Compound & Space group & Theory & Calculated excess of the optical onset over the energy gap [eV] & Optical absorption edge at 10 μm⁻¹ (direct transitions only) [eV] & α at 589 nm (direct transitions only) [per μm] & Ideal solar cell efficiency for a 0.5 μm thick absorber with direct absorption only [%] \\
\hline
W$_{2}$ScCuO$_{8}$ & P$\bar{1}$, triclinic & r²SCAN shifted to the HSE06 gap & 0.20 & 2.64 & 0.00 & 14.5 \\